First-principles data

N_1 on Ta(110) / r2SCAN+rVV10 / minimum adatom–Ta distance in the ground-state adsorption geometry: 2.02 Å / adsorption height at the most stable site, measured from the clean surface's topmost atom: 0.27 Å / net Bader charge at the lowest-energy adsorption site: -1.73 e / unsigned Hirshfeld spin moment of the adatom in its ground-state adsorption site: 0.00 μ_B